Ni (Fm-3m), free-standing 0.99 nm diameter [110] nanowire, 18 atoms per repeat | DFT-PBEsol | density of states at the Fermi level 2.12 states/(eV atom)
aluminium (Fm-3m), random distribution of Pd on the Al sublattice, concentration of 12.0 per 100 host sites | LDA on PBEsol geometries | density of states at the Fermi level 0.37 states/(eV atom)
niobium monoarsenide (I4₁md), substrate-free layer, 1.13 nm thick, parallel to the (112) plane, 10 atomic planes, different top and bottom terminations (top: Nb), ordered array of 3.2 F adatoms per nm² on the upper surface | PBEsol + non-self-consistent spin-orbit coupling on rescaled r²SCAN geometries (remark: functionals differ widely on its moments) | DOS(E_F) normalised by the number of atoms in the conductor 0.625 states/(eV atom)
Co (P63/mmc), free-standing 1.19 nm thick (0001) film, 6 atomic layers, with 9.6 H atoms/nm² adsorbed in an ordered layer on the top face | RPBE on rescaled PBEsol geometries | DOS(E_F) normalised by the number of atoms in the conductor 0.975 states/(eV atom)